{"compound": "ReO3-type WO3", "system": "10 GPa", "method": "hybrid DFT (HSE06)", "remark": "doubtful", "hole effective mass (harmonic mean over directions) [m0]": 1.536}
{"compound": "HfAuGeSi", "space_group": "P4/nmm", "method": "DFT (LDA)", "remark": "doubtful: it includes the strain energy of another functional's geometry", "formation energy from the elements [eV per atom]": -0.4}